When the fcc Cu(111) / fcc Al(111) junction (listed from the bottom up, matched at 9:7 surface cells, strained by up to 0.7%, each crystal's close-packed rows turned from the last one's by 19°) is calculated with PBEsol + Landauer transport (remark: the same calculation in r2SCAN missed its lab check; an idealized interface), the RA is 0.328 fΩ m², the mean electron reflection probability for incidence from the lower Cu is 20.0 %, the electron reflection coefficient R (mean), top Al side incidence is 38.2 % and the G/A (Landauer) is 0.8878 ×10¹⁵ S/m².